Formula  Symmetry  System  Method  Remark  Result
AlRu  Pm-3m  rhenium dopant on an aluminum site  r²SCAN  not checked against measurements  Re impurity formation energy, referenced to bulk Re and bulk Al 0.88 eV
amorphous InZnO_x (In/Zn = 5/1)  -  O atom (bonded to 4 In; 3.99 Å from the defect) at interstitial H (charge +1; as a hydroxyl; nearest metals In at 2.6 Å, In at 2.7 Å, In at 2.7 Å, In at 2.8 Å and In at 2.8 Å)  HSE06 on r2SCAN geometries  such values missed their lab check; a learned potential made the glass  ¹⁷O quadrupolar coupling constant C_Q 4.72 MHz
InGaZnO4  P2/m  Zn on Ga's site next to a vacancy of Ga, with its cations ordered, net spin 3 μB at charge +1 and 2 μB at charge 0, in a metastable form at charge +1  HSE06  the same atoms are lower as another defect; such values missed their lab check  E_rel (q = +1, from the q = 0 geometry) 0.59 eV; Huang–Rhys factor in charge state +1, starting from the geometry of charge state 0 19; effective phonon energy at charge +1, +1/0 configuration coordinate 22 meV; E_rel (q = 0, from the q = +1 geometry) 0.98 eV; Huang–Rhys factor in charge state 0, starting from the geometry of charge state +1 29; effective phonon energy at charge 0, +1/0 configuration coordinate 29 meV
stepped Si(001)-(2×1) with rebonded SB steps, H-terminated except at the reaction site  -  reaction SiH3Cl(g) → SiH2Cl* + H* (dissociative adsorption) at the two atoms of the upper terrace's last dimer (bare Si and bare Si), 4.73 nm² surface cell  r2SCAN+rVV10  -  d(Si–Si) at the TS (bond formed) 3.03 Å; transition-state interatomic distance of the H–Si bond made in the reaction 1.68 Å; TS bond length of the Si–H bond that is cleaved 1.61 Å; lower bound on the imaginary frequency of the transition state 137 cm^-1
bare InAs(110)  -  band of the Hf-Cl stretch of Cl bonded to Hf (the higher in wavenumber of 2 such; one mode per cell) at the reacting site after the step HfCl4 → HfCl3* + Cl*, cell area 1.6 nm²  rev-vdW-DF2  the product may have lower forms  mean bond distance of the stretching bonds 2.298 Å
anatase TiO2(001) covered with terminal (on-top) OH at 4.7 per nm²  -  band of the O-H stretch of hydrogen-bonded OH bonded to Ti (the lower in wavenumber of 2 such; 2 modes per cell), cell area 1.3 nm²  r2SCAN+rVV10  not checked against measurements; the real surface's full reconstruction is left out  integrated IR absorption intensity per cell, polarised along the surface normal 31 km/mol
clean MgO(100)  -  surface Mg atom (bonded to 5 O, and to N of the adsorbate; 0.1 Å above the adsorbate-free surface's top heavy atom; one of 2 alike) beside intact adsorbed SiH2(NEt2)2, adsorbate coverage of 0.57 per nm²  HSE06 ΔSCF on r2SCAN+rVV10 geometries  its lab check passed, but had no case like this; its calibration, in a metal, may not carry over  Mg 2p3/2 binding energy (referenced to the vacuum level of the adsorbate-free surface, calibrated to one measured line) 53.76 eV
amorphous In-Ga oxide (In:Ga = 2:1)  -  O atom (bonded to 4 In; 3.02 Å from the defect) at an O vacancy (charge 0; the missing O was bonded to 3 In and 1 Ga; nearest metals In at 2.0 Å, In at 2.1 Å, In at 2.1 Å, Ga at 2.3 Å and Ga at 4.0 Å)  r²SCAN  not checked against measurements; a learned potential made the glass; it may ionize in a larger cell; with the core hole its sign may differ  O 1s BE shift (initial state only) vs. mean O BE of the defect-free film -0.20 eV; O 1s BE shift (initial state only, same atom, defective minus pristine) 0.00 eV
gas-phase metathesis reaction Ta(N(CH3)2)5 + BH3 ⟶ TaH(N(CH3)2)4 + BH2N(CH3)2  -  -  transition-state theory with Eckart tunneling on r2SCAN-D4//ωB97X-D3(BJ)  not checked against measurements; in ωB97M-V at 300 °C it's limited by collisions, so only an upper bound; overstated, as the saddle lies below the reactants  log10 k at 100 °C (high-pressure limit, k in cm³ molecule⁻¹ s⁻¹) -9.2; log10 k at 200 °C (high-pressure limit, k in cm³ molecule⁻¹ s⁻¹) -9.2; log10 k at 300 °C (high-pressure limit, k in cm³ molecule⁻¹ s⁻¹) -9.1; log10 k at 400 °C (high-pressure limit, k in cm³ molecule⁻¹ s⁻¹) -9.1
CHCCHCC adsorbed on the mixed aluminum/cobalt-terminated (110) face of CoAl already covered with 3.3 iodine atoms per square nanometer  -  surface cell area 0.91 nm²  optB88-vdW//rev-vdW-DF2  the same calculation in rev-vdW-DF2 missed its lab check on clean surfaces  E_f (vs. CH4(g), H2(g)) 6.88 eV; ΔE_ads relative to the clean surface (positive = weaker adsorption) 0.79 eV
gaseous YH(NEtMe)2  -  name: bis(ethylmethylamido)hydridoyttrium  r2SCAN-D4//ωB97X-D3(BJ)  not checked against measurements  IP_vert 6.99 eV; IE_ad (rearranged cation structure) 6.71 eV; E(neutral) − E(anion) with both at the neutral equilibrium geometry 0.36 eV; adiabatic electron affinity (AEA) 0.59 eV; vertical detachment energy of the anion 0.78 eV
amorphous InZnO_x (In/Zn = 2/1)  -  In atom (bonded to 5 O at 2.04 to 2.25 Å), quenched sample no. 8, free of defects  r²SCAN  such values missed their lab check, which had only other elements; a learned potential made the glass  ¹¹⁵In quadrupole coupling C_Q (eQV_zz/h) 217 MHz; electric field gradient asymmetry parameter 0.36
one fluorine atom on suspended monolayer 1H-MoS2 with a single top-side sulfur vacancy  -  where it lands from below  r2SCAN+rVV10  -  elevation above the sheet's mid-plane -2.96 Å; Bader charge on F -0.62 e; local moment of F in the PAW sphere 0.01 μ_B; closest F···S contact distance between guest and sheet 1.65 Å; maximum displacement of the membrane atoms 0.31 Å; magnetic moment from the integrated net spin density 1 μ_B
SiHCl3 adsorbed on Si-terminated NiSi2(111) precovered with 1.7 PF3 per nm²  -  1.15 nm² cell  rev-vdW-DF2  -  net QTAIM charge on the adsorbate -0.04 e; ΔΦ (after minus before adsorption) -0.20 eV; largest harmonic frequency of the adsorbed species 2230 cm^-1
excess hydrogen atom in a-Ta50C25N25  -  in one cell, at the highest saddle of the easiest endless path, with nearby atoms Ta 1.80, Ta 1.84, C 1.85, Ta 2.19, Ta 2.25 Å away, without zero-point energy  PBEsol on rescaled r2SCAN geometries  not checked against measurements; a cell of the glass isn't fully settled; the settled glass's own saddles weren't calculated, which makes the barrier unsure; for H in metallic glasses such barriers are mostly above the measured ones; a learned potential made the glass  E_a for permeation from H2(g) per atom 0.76 eV; diffusion activation energy 1.44 eV
bare (110)-oriented tantalum surface  -  ordered monolayer of the phosphonic acid C11H23O3P (R-PO(OH)2 → RPO3H* + ½ H2, R = undec-10-enyl), 4.35 molecules per square nanometre, with 1 in the computational cell  r2SCAN+rVV10 on rev-vdW-DF2 geometries  this kind of calculation missed its lab check; such changes were mostly too negative  WF shift vs. uncoated substrate -2.41 eV